Simulation summary

- CsKLi4LaAcAs4 (No. 8): PBEsol mean distance from K to its 12 nearest neighbours 3.629 Å, mean distance from Cs to its 12 nearest neighbours 3.643 Å